Formula & Space group & Functional & Result \\
\hline
A15 IrV3 & - & PBE & net magnetic moment 0.00 μB/atom \\
TlFr2Br5 & P4/mmm & r2SCAN & density 4.97 g/cm³; energy above competing phases 12 meV/atom \\
KSnP & P-6m2 & r²SCAN+rVV10 & formation energy -0.45 eV/atom \\
Rh17Lu2 & R-3m & r2SCAN & formation energy -0.13 eV/atom \\
NiTi2P2 & P2_1/m & r2SCAN & density 5.22 g/cm³; energy above competing phases 53 meV/atom; cohesive energy 5.31 eV/atom; states at Fermi level 0.60 per eV per atom \\
In4IrCa & Pmma & r2SCAN & bulk modulus 73 GPa \\
Fe2Mn2GeP & P-6 & r2SCAN & net magnetic moment 1.55 μB/atom \\
ScMgPd2 & Fm-3m & r2SCAN & formation energy -0.83 eV/atom \\